Computed values

PdAsO₄·H₂O (C2/c, monoclinic); r2SCAN shifted to the HSE06 gap; refractive index at 589 nm for light polarized along b 2.13; 589 nm refractive index for polarization 32° off the c-axis 2.24; real part of the refractive index at 589 nm with the electric field 54° off the a axis 2.39
Rb3TiBr7 (Cm); r2SCAN+rVV10 shifted to the HSE06 gap; 589 nm refractive index for polarization 6° off the c-axis 2.02; refractive index at 589 nm for light polarized along b 2.13; refractive index at 589 nm nearly normal to the bc plane 2.14
yttrium vanadium fluoride YVF₇ (P2₁/c, monoclinic); r2SCAN+U shifted to the HSE06 gap; refractive index at 589 nm for light polarized along b 1.56; 589 nm refractive index for polarization 5° off the c-axis 1.56; refractive index at 589 nm nearly normal to the bc plane 1.62
thallium gold oxide TlAu₃O₆ (C2/m, monoclinic); r2SCAN+rVV10 shifted to the HSE06 gap; 589 nm refractive index for polarization 29° off the c-axis 2.25; refractive index at 589 nm for light polarized along b 2.92; real part of the refractive index at 589 nm with the electric field 41° off the a axis 2.98
CuPtF6 (Cc); r2SCAN shifted to the HSE06 gap; real part of the refractive index at 589 nm with the electric field 6° off the a axis 1.83; refractive index at 589 nm for light polarized along b 1.85; n(589 nm) nearly ⊥ ab 1.89
BaPb(CO₃)₂ (C2/c, monoclinic); r2SCAN shifted to the HSE06 gap + spin-orbit coupling; 589 nm refractive index for polarization 25° off the c-axis 1.70; real part of the refractive index at 589 nm with the electric field 48° off the a axis 1.87; refractive index at 589 nm for light polarized along b 1.88
C₁₂H₂₁BrO₃ (P1̄, triclinic); r2SCAN+rVV10 shifted to the HSE06 gap; 589 nm refractive index for polarization 27° off the c-axis 1.60; real part of the refractive index at 589 nm with the electric field 50° off the a axis 1.63; real part of the refractive index at 589 nm with the electric field 40° off the a axis 1.69
TbHICl (R3m, rhombohedral); r2SCAN+rVV10 shifted to the HSE06 gap; n⊥c (λ = 589 nm) 2.28; refractive index nc at 589 nm 2.18